Simulation summary

At the DFT (r2SCAN) level, the Y_La defect in CaLaCo4Ge4 (#123) (1 of 4 replaced) shows an a of 3.973 Å, a unit-cell parameter c of 10.32 Å, a mean dopant-site bond length (CN = 16) of 3.195 Å and a lattice volume change on a per-atom basis of -1.223 %.